DFT results

TASK on r2SCAN geometries predicts that 1.5×10²¹ cm⁻³ In-doped Si3Ge (P-4m2 host, Si-site dopant fraction 4.17%) (ordered alloy, periodic array of neutral dopants, site beside 2 Si and 2 Ge, at the undoped r2SCAN lattice, site symmetry mm2, no spin-orbit coupling) (remark: not checked against measurements; another form is close in energy, and other methods may prefer it) has a Bloch character of the unfolded band at the Fermi energy of 66 %, a relative In weight in the band's Fermi-surface states of 11 % and a replaced-atom character of the undoped band at the Fermi surface of 2.8 %.